DFT results

## α-divanadium carbide, interstitial helium (He_i)
DFT-r2SCAN results
binding energy Eb of one inserted He atom: -3.45 eV
ΔV on adding one He atom: 3.3 Å3
change in total cell magnetisation on addition of one helium atom: 0.00 μB